bare amorphous HfO2 surface, tetrakis(dimethylamido)hafnium adsorbed on a full inhibitor layer of aniline (bound by aniline → C6H6N* + H*; 1.7 per nm²), supercell area 1.19 nm², p_gas = 10 Pa by transition-state theory on optB88-vdW//r²SCAN+rVV10 (remark: not checked against measurements; one patch of a glass that a learned potential made; with estimated vibrations) -> log10 of the equilibrium fractional coverage by the intact molecule, ignoring reactions (250 °C) -2.1